Calculated properties

According to ωB97M-V with measured sublimation enthalpies, the reaction IrCp(CO)2(g) + 1/2 HCHO(g) → Ir(s) + CpH(g) + 5/2 CO(g) (remark: this method missed its lab check) has a ΔHr at 298 K of 0.72 eV. At the ωB97M-V with measured sublimation enthalpies level, the reaction Rh(CH2CHCH2)3(g) + 3/4 CH3OH(g) → Rh(s) + 3 CH3CHCH2(g) + 3/4 CO(g) (remark: this method missed its lab check) shows a ΔHr at 298 K of -1.78 eV. At the ωB97M-V with measured sublimation enthalpies level, the Mo(PF3)6/H2O process for Mo, Mo(PF3)6(g) + 18 H2O(g) → Mo(s) + 9 O2(g) + 6 PH3(g) + 18 HF(g) (remark: this method missed its lab check) shows a ΔHr at 298 K of 55.86 eV. At the ωB97M(2) with measured sublimation enthalpies level, the reaction RuCl2(CO)3(g) + 3/2 O2(g) → Ru(s) + 3 CO2(g) + Cl2(g) (remark: the same calculation in ωB97M-V missed its lab check) shows a ΔHr at 298 K of -5.43 eV. According to ωB97M-V with measured sublimation enthalpies and rev-vdW-DF2's formation energy of the solid, the reaction Ta(CH3O)5(g) + 2 SiH2I2(g) → TaSi2(s) + 5 CO(g) + 15/2 H2(g) + 4 HI(g) (remark: this method missed its lab check) has a ΔHr at 298 K of 9.57 eV.